compound	symmetry	case	functional	remark	calculated lowest direct bandgap [eV]
tin bismuth zirconium oxide SnBi<sub>2</sub>ZrO<sub>6</sub>	R3	[0001], [1-100] shear strain component = +3%	r2SCAN+rVV10	-	2.340
In3Ga4P3As4	R3m	-	HSE06	-	0.720
strontium aluminum arsenide SrAl<sub>2</sub>As<sub>2</sub>	R-3m	-	HSE06	-	1.206
Hg3Zn5S5Se3	P3m1	-0.5% biaxial strain in the (0001) plane	r2SCAN	doubtful: the gap is so narrow that the bands may be crossed or inverted	0.131